Calculated properties

Compound & Case & Functional & Remark & Result \\
\hline
H2 adsorbed on Rh(111) & - & detailed balance with unit sticking on optB88-vdW//rev-vdW-DF2 & the same calculation in rev-vdW-DF2 missed its lab check on binding energies & log10 of the desorption rate constant in s⁻¹ (200 °C) 10.3; log10 of the desorption rate constant in s⁻¹ (300 °C) 10.9; log10 of the desorption rate constant in s⁻¹ (400 °C) 11.3 \\
the gas-phase dissociative ionization e⁻ + CrOBr3 → CrOBr2 + Br⁺ + 2 e⁻ & - & CCSD(T)//ωB97X-D3(BJ) & not checked against measurements; some of this molecule's thresholds have a large triples correction; spin-contaminated & thermochemical threshold energy at 0 K 13.50 eV \\
amorphous InGaZnO4 (cooled at 270 K/ps) & In atom (with a share of the trapped electrons; neighbours O at 2.22, 2.32 and 2.52 Å; nearest metal Zn at 3.06 Å; 3.89 Å from the defect) at interstitial H (charge -1; as a hydroxyl; nearest metals Zn at 2.4 Å, Ga at 2.4 Å, Ga at 2.8 Å, Ga at 3.4 Å and Ga at 3.6 Å) & HSE06 on r2SCAN geometries & such values missed their lab check, which had only other elements; a learned potential made the glass; metals trap two of the electrons, and in HSE06 such forms are almost never as stable as charge +1; includes a lasting rearrangement of the glass & quadrupole coupling C_Q of ¹¹⁵In -277 MHz; field-gradient asymmetry η 0.51 \\
polar orthorhombic (Pca21) Hf0.5Zr0.5O2 with Ca on 3.12% of the cation sites, compensating vacancies on 1.56% of the O sites and uncompensated vacancies on 3.12% of the O sites & stress-free, one quasi-random Zr16Hf15CaO61 cell & LDA & not checked against measurements & mean static permittivity (at fixed strain) 24.0; mean optical permittivity 5.91; static permittivity along the long axis a (at fixed strain) 20.5; static permittivity along b (at fixed strain) 25.8; static permittivity along the polar axis c (at fixed strain) 25.5 \\